Q: What does PW6B95-D3(BJ)//ωB97X-D3(BJ) give for the gas-phase silylation B(CH3)3 + Si2H6 → CH3B(CH3)SiH3 + SiH3CH3 (remark: not checked against measurements)?
A: The activation enthalpy at 298 K (from separated reactants, singlet path) is 150.8 kJ/mol.

Task: estimate the CCSD(T)//ωB97M-V result for the gas-phase reaction Hf(MeCp)Et3 → Hf(MeCp)HEt2 + C2H4 (remark: not checked against measurements; the saddle lies below the separated products).
Answer: activation enthalpy at 298 K (one step) 106.3 kJ/mol